We ran r²SCAN+rVV10 on a freestanding ZrO2 thin film with (111) surfaces and 5 cation layers derived from the cubic P-43m structure (at +1.5% biaxial strain, bare, held to its symmetry) (remark: not checked against measurements) and found that its σxx of the identically strained bulk (x ∥ 7.33 Å in-plane lattice vector, tensile > 0) is 4.00 GPa, its in-plane normal stress of the equally strained bulk transverse to the 7.33 Å lattice vector (positive in tension) is 4.00 GPa and its unsigned in-plane shear stress of the strain-matched bulk in the direction of the 7.33 Å cell edge is 0.00 GPa.